{"formula": "Zr3Cu2AuAl3", "sg": "P-62m", "xc": "r²SCAN", "electrons per atom (filled shells, Al 3p)": 2.6, "band centre from the Fermi level (filled shells, Al 3p) [eV]": -3.21}